DFT results

compound; system; theory; remark; result
one boron atom introduced into the amorphous Ta36Si14N50 structure; in one cell, at the highest saddle of the easiest endless path, with nearby atoms N 1.42, Si 1.94, Si 2.14, Ta 2.51, Ta 2.96 Å away, without zero-point energy; r²SCAN; "not checked against measurements; for H in metallic glasses such barriers are mostly above the measured ones; a learned potential made the glass"; "activation energy of permeation (per atom, from α-rhombohedral B) 2.07 eV; activation energy of diffusion 2.58 eV"
one fluorine atom introduced into the amorphous Ti42C17N41 structure; one cell, maximum saddle on the easiest long-range path, surrounding Ti at 2.05, 2.13, 2.28, 2.36 Å, zero-point energy excluded; r²SCAN; "not checked against measurements; for H in metallic glasses such barriers are mostly above the measured ones; a learned potential made the glass"; activation energy of permeation (per atom, from F2 gas) -2.28 eV
one sulfur atom introduced into the amorphous TiSi structure; average over simulation cells, zero-point energy not included; PBEsol on rescaled r2SCAN geometries; "not checked against measurements; one hop may have a higher saddle; an unconverged hop may be higher; for H in metallic glasses such barriers are mostly above the measured ones; a learned potential made the glass"; activation energy of permeation (per atom, from triplet S2 gas) 0.18 eV
one oxygen atom introduced into the amorphous VN structure; begun with parallel moments, in one cell, at the highest saddle of the easiest endless path, with nearby atoms V 1.93, V 1.98, V 2.00 Å away, without zero-point energy; RPBE on rescaled PBEsol geometries; "not checked against measurements; for H in metallic glasses such barriers are mostly above the measured ones; a learned potential made the glass"; activation energy of permeation (per atom, from triplet O2 gas) -0.87 eV
an extra O atom in amorphous W64B20N16; in one cell, at the highest saddle of the easiest endless path, with nearby atoms W 1.97, W 2.02, W 2.05, W 2.36 Å away, without zero-point energy; PBEsol on rescaled r2SCAN geometries; "not checked against measurements; for H in metallic glasses such barriers are mostly above the measured ones; a learned potential made the glass"; "activation energy of permeation (per atom, from triplet O2 gas) 0.00 eV; activation energy of diffusion 2.44 eV"
one fluorine atom introduced into the amorphous Ru37Ta37N26 structure; average over simulation cells, zero-point energy not included; r²SCAN; "not checked against measurements; for H in metallic glasses such barriers are mostly above the measured ones; a learned potential made the glass"; activation energy of permeation (per atom, from F2 gas) -0.54 eV
one nitrogen atom introduced into the amorphous Mo2C structure; one cell, maximum saddle on the easiest long-range path, surrounding Mo at 1.92, 1.99, 2.08, 2.15 Å, zero-point energy excluded; r²SCAN; "not checked against measurements; a cell of the glass isn't fully settled; the settled glass's own saddles weren't calculated, which makes the barrier unsure; for H in metallic glasses such barriers are mostly above the measured ones; a learned potential made the glass"; "activation energy of permeation (per atom, from N2 gas) 1.24 eV; activation energy of diffusion 2.72 eV"
one nitrogen atom introduced into the amorphous Ru72B28 structure; in one cell, at the highest saddle of the easiest endless path, with nearby atoms Ru 1.88, Ru 1.90, Ru 1.93, Ru 1.97, Ru 2.32 Å away, without zero-point energy; RPBE on rescaled r2SCAN geometries; "not checked against measurements; for H in metallic glasses such barriers are mostly above the measured ones; a learned potential made the glass"; "activation energy of permeation (per atom, from N2 gas) 2.34 eV; activation energy of diffusion 1.54 eV"
one chlorine atom introduced into the amorphous W64B20N16 structure; in one cell, at the highest saddle of the easiest endless path, with nearby atoms W 2.22, W 2.27, W 2.28, W 2.42, W 2.62 Å away, without zero-point energy; RPBE on rescaled r2SCAN geometries; "not checked against measurements; for H in metallic glasses such barriers are mostly above the measured ones; a learned potential made the glass"; activation energy of permeation (per atom, from Cl2 gas) 4.84 eV
one fluorine atom introduced into the amorphous Ta50C25N25 structure; without zero-point correction, top of the lowest-barrier long-range migration path in one cell, tantalum neighbors at 2.03, 2.11 and 2.18 Å; r²SCAN; "not checked against measurements; for H in metallic glasses such barriers are mostly above the measured ones; a learned potential made the glass"; "activation energy of permeation (per atom, from F2 gas) -1.10 eV; activation energy of diffusion 2.66 eV"
one argon atom introduced into the amorphous Ru50Ta50 structure; average over simulation cells, zero-point energy not included; PBEsol on rescaled r2SCAN geometries; "not checked against measurements; the chain of hops may not join up in DFT; for H in metallic glasses such barriers are mostly above the measured ones; a learned potential made the glass"; activation energy of permeation (per atom, from Ar gas) 8.59 eV
one oxygen atom introduced into the amorphous Ti42C17N41 structure; average over simulation cells, zero-point energy not included; RPBE on rescaled r2SCAN geometries; "not checked against measurements; an unconverged hop may be higher; a cell of the glass isn't fully settled; the settled glass's own saddles weren't calculated, which makes the barrier unsure; for H in metallic glasses such barriers are mostly above the measured ones; a learned potential made the glass"; activation energy of permeation (per atom, from triplet O2 gas) -0.29 eV
one fluorine atom introduced into the amorphous Ti37Al27C36 structure; in one cell, at the highest saddle of the easiest endless path, with nearby atoms Al 1.73, Ti 2.01, Al 2.54 Å away, without zero-point energy; PBEsol on rescaled r2SCAN geometries; "not checked against measurements; a cell of the glass isn't fully settled; the settled glass's own saddles weren't calculated, which makes the barrier unsure; for H in metallic glasses such barriers are mostly above the measured ones; a learned potential made the glass"; activation energy of permeation (per atom, from F2 gas) -2.18 eV
one nitrogen atom introduced into the amorphous W36Si14N50 structure; average over simulation cells, zero-point energy not included; r²SCAN; "not checked against measurements; an unconverged hop may be higher; one hop may have a higher saddle; leaves out a cell with no converged saddle; exchange with the host's own atoms wasn't searched, and may be easier; for H in metallic glasses such barriers are mostly above the measured ones; a learned potential made the glass"; "activation energy of permeation (per atom, from N2 gas) 1.92 eV; activation energy of diffusion 3.64 eV"
one fluorine atom introduced into the amorphous Ru80P20 structure; single cell, highest saddle of the easiest percolating path, neighbours Ru 2.00, Ru 2.12, P 2.16 Å, no ZPE; PBEsol on rescaled r2SCAN geometries; "not checked against measurements; for H in metallic glasses such barriers are mostly above the measured ones; a learned potential made the glass"; activation energy of permeation (per atom, from F2 gas) 1.42 eV
one nitrogen atom introduced into the amorphous Ir45Ta55 structure; average over simulation cells, zero-point energy not included; r²SCAN; "not checked against measurements; for H in metallic glasses such barriers are mostly above the measured ones; a learned potential made the glass"; "activation energy of permeation (per atom, from N2 gas) 0.37 eV; activation energy of diffusion 2.98 eV"
one hydrogen atom introduced into the amorphous Ru72B28 structure; without zero-point correction, top of the lowest-barrier long-range migration path in one cell, ruthenium neighbors at 1.69, 1.70 and 1.78 Å; r²SCAN; "this method missed its lab check on diffusion barriers; for H in metallic glasses such barriers are mostly above the measured ones; a learned potential made the glass"; "activation energy of permeation (per atom, from H2 gas) 0.73 eV; activation energy of diffusion 0.82 eV"